DFT results

| Compound | System | Theory | Remark | Core-level S 2p3/2 binding energy (from the vacuum level of the adsorbate-free surface, calibrated to one measured line) [eV] |
|---|---|---|---|---|
| fully H-covered Si(111) (one terminal H per top Si) | S atom (in ClOS; bonded to O and Cl) of reacted SOCl2 (split into ClOS (on Si) and Cl (on Si)), adsorbed at a surface density of 0.87 × 10¹⁴ per cm² | r2SCAN ΔSCF on r2SCAN+rVV10 geometries | its lab check passed, but had no case like this; other products may be lower; less sure, as electrons probably drifted into a level that the hole pulls down | 169.37 |
| adsorbate-free Ge(100) with buckled Ge-Ge dimers in a p(2×2) arrangement | S atom (bonded to 2 C) of intact adsorbed thiophene, adsorbed at a surface density of 0.78 × 10¹⁴ per cm² | HSE06 ΔSCF on r2SCAN+rVV10 geometries | its lab check passed, but had no case like this; less sure, as electrons probably drifted into a level that the hole pulls down | 167.45 |